Computed values

According to ωB97M-V//ωB97X-D3(BJ), the gas-phase oxidative addition Ir(hfac)(CO) + N2H4 → Ir(hfac)(NH2)2(CO) (hfac: hexafluoroacetylacetonate) (remark: this method missed its lab check on transition metals' reaction enthalpies) has an enthalpy change of the reaction at 298 K of -224.0 kJ mol⁻¹, a Gibbs free energy change for the reaction at 100 °C and 1 bar of -158.8 kJ mol⁻¹, a Gibbs free energy change for the reaction at 200 °C and 1 bar of -141.5 kJ mol⁻¹, a Gibbs free energy change for the reaction at 300 °C and 1 bar of -124.5 kJ mol⁻¹ and a Gibbs free energy change for the reaction at 400 °C and 1 bar of -107.7 kJ mol⁻¹.

At the r2SCAN molecular dynamics level, the recoil ejection of Al from the surface of (110) surface of aluminum, initially bare, with 6.7 chlorine atoms added per square nanometer (kick along the outward normal to the Al atom, which has 7 Al-Al and 2 Al-Cl bonds to the surface and lies 2.08 Å below the highest atom, 0.90 nm² cell at 0 K, one trajectory after a recoil of 8.192 eV, the departing fragment being the kicked atoms with any ligands that hung on them, less any that have broken away) shows a F_restore on the departing fragment, t = 143.04 fs of -0.01 eV/Å, a F_restore on the departing fragment, t = 162.52 fs of 0.23 eV/Å and a F_restore on the departing fragment, t = 188.38 fs of -3.56 eV/Å.

According to DFT-r2SCAN, a Ga atom (neighbours O at 1.80, 1.84 and 1.85 Å; H at 1.68 Å; nearest metal Zn at 2.93 Å; 1.68 Å from the defect) at an O vacancy holding one H (charge +1; as H on metal; the missing O was bonded to 1 Ga and 2 Zn; nearest metals Ga at 1.8 Å, Zn at 1.9 Å, Zn at 2.6 Å, Zn at 3.4 Å and Ga at 3.4 Å) in amorphous Ga-Zn mixed oxide with a molar Ga-to-Zn ratio of 1:2 (remark: such values missed their lab check; a learned potential made the glass) has a ⁷¹Ga QCC (C_Q) of -9.8 MHz and an asymmetry parameter η of the electric field gradient tensor of 0.66.

At the RPBE level, RuO2 [P42/mnm] (rutile-type structure, in shear on (001) along [010], other stresses relaxed) shows a shear stress (true) at 21% applied shear strain of 22.2 GPa, a shear stress (true) at 24.5% applied shear strain of 25.3 GPa, a shear stress (true) at 28% applied shear strain of 28.3 GPa, a shear stress (true) at 31.5% applied shear strain of 30.9 GPa, a shear stress (true) at 35% applied shear strain of 32.5 GPa and a shear stress (true) at 36% applied shear strain of 32.6 GPa.

According to DFT-HSE06, an As vacancy near the interface of pseudomorphic In₀.₅Al₀.₅As on In₀.₅Ga₀.₅As(001) (9.5 Å into the In0.5Ga0.5As from interface 2, at a site bonded to 2 Ga + 2 In) (remark: one site in one model; one charge is only metastable; not converged with the cell's size; this method missed its lab check) has a +1/-1 trap level above the In₀.₅Ga₀.₅As valence band edge of 0.73 eV, an EC − Et (+1/-1, In₀.₅Ga₀.₅As) of -0.22 eV, a +1/-1 trap level above the In₀.₅Al₀.₅As valence band edge of 0.95 eV, an EC − Et (+1/-1, In₀.₅Al₀.₅As) of 0.38 eV, a 0/-1 trap level above the In₀.₅Ga₀.₅As valence band edge of 0.68 eV and an EC − Et (0/-1, In₀.₅Ga₀.₅As) of -0.17 eV.

According to r2SCAN+rVV10//rev-vdW-DF2, the reaction Ru(Cp)* → Ru* + (Cp)* on Al/Ru-terminated RuAl(110) (remark: this method puts whole depositions too far uphill; the slab's lower magnetic state isn't used) has a reaction energy at infinite separation of the adsorbed species of 0.87 eV.

According to DFT-r2SCAN, C on O's site next to La on Hf's site in HfO2 [Pca21] (charge +1, at a 4-fold site of O, C1 symmetry, atom: the defect's C, with 2 O, 3 Hf and 1 La as neighbours) has a maximum eigenvalue of the atom's 3×3 on-site Hessian block (all other atoms frozen) of 27.2 eV/Å², a self-force constant along the middle principal axis with the rest of the lattice frozen of 19.5 eV/Å² and a lowest eigenvalue of the single-atom Hessian (all other atoms frozen) of 12.0 eV/Å².

According to LAK on r2SCAN geometries, an O atom (bonded to 1 In and 3 Zn at 1.98 to 2.08 Å) in amorphous In-Zn mixed oxide with a molar In-to-Zn ratio of 1:2 (defect-free, quenched sample 6) (remark: such values missed their lab check; a learned potential made the glass) has an electric quadrupole coupling constant C_Q of the O-17 nucleus of -3.04 MHz.